W3MoS2Se6 [P3m1] (+1.5% biaxial strain in the (0001) plane) was studied in PET-OMat-S+D3(BJ) (machine-learned potential) (remark: without LO-TO splitting), where its highest Γ-point phonon frequency equals 411 cm⁻¹.